We ran HSE06+D3(BJ) on C5H4N2O3S2 in P-1, #2 and found that its calculated minimum direct energy gap is 3.308 eV.
When TiPtSe4 in P-3m1 is calculated with optB88-vdW (remark: doubtful: it includes the strain energy of another functional's geometry), the formation energy per atom is -0.8 eV per atom.
When C2H6Hg2O6S2 in C2/c, #15 (at 6 GPa) is calculated with r2SCAN+D4, the directionally averaged hole effective mass (harmonic mean) is 1.720 m_e.
We ran HSE06+D3(BJ) on HfV3S5Te3 in P3m1, #156 and found that its total magnetic moment per atom is 0.3 Bohr magnetons per atom.